When CaCu5-type SrPt₅ is calculated with PBEsol with spin–orbit coupling, the highest phonon energy is 29 meV.
We ran r²SCAN+U on the calcium vanadium oxide Ca₂VO₄ [I-42d, #122] and found that its nearest neighbours (V–O) is 1.80 Å and its nearest neighbours (Ca–O) is 2.28 Å.